(Mg, Hf)-codoped w-GaN with Mg on 16.7% and Hf on 16.7% of cation sites, (0001) film at +2% biaxial strain, one quasi-random Ga32Mg8Hf8N48 cell | DFT-PBEsol (remark: not checked against measurements) | v<sub>L</sub> along c at constant D: 6.10 km/s
(Zn, V)-codoped w-AlN with Zn on 8.33% and V on 4.17% of cation sites, stress-free, one quasi-random Al42Zn4V2N48 cell | DFT-r2SCAN | v<sub>L</sub> along c at constant D: 10.34 km/s
(Mg, Ti)-codoped w-GaN with Mg on 8.33% and Ti on 8.33% of cation sites, (0001) film at -2% biaxial strain, one quasi-random Ga40Mg4Ti4N48 cell | DFT-r2SCAN (remark: not checked against measurements) | v<sub>L</sub> along c at constant D: 8.17 km/s
(Ca, Sn)-codoped w-AlN with Ca on 12.5% and Sn on 12.5% of cation sites, stress-free, one quasi-random Al36Ca6Sn6N48 cell | DFT-HSE06 | v<sub>L</sub> along c at constant D: 8.98 km/s
(Mg, Ta)-codoped w-AlN with Mg on 25% and Ta on 12.5% of cation sites, (0001) film at -2% biaxial strain, one quasi-random Al30Mg12Ta6N48 cell | r2SCAN+rVV10 (remark: not checked against measurements) | v<sub>L</sub> along c at constant D: 8.34 km/s
(In, Gd)-codoped w-AlN with In on 12.5% and Gd on 12.5% of cation sites, stress-free, one quasi-random Al36In6Gd6N48 cell | DFT-r2SCAN | v<sub>L</sub> along c at constant D: 8.16 km/s
wurtzite AlN with B on 16.7% of the cation sites, with the dopants filling whole columns along c, stress-free, Al40B8N48 cell | DFT-HSE06 | v<sub>L</sub> along c at constant D: 11.16 km/s
wurtzite GaN doped with Hf (18.8% of cation sites), charge-compensated by cation vacancies (6.25% of cation sites), stress-free, one quasi-random Ga36Hf9N48 cell | r2SCAN+rVV10 (remark: not checked against measurements) | v<sub>L</sub> along c at constant D: 5.73 km/s